First-principles data

D019 Fe3Ga (space group P6_3/mmc, No. 194), -0.8% isotropic strain within the (10-10) plane
functional: HSE
calculated E_g: 0.0 eV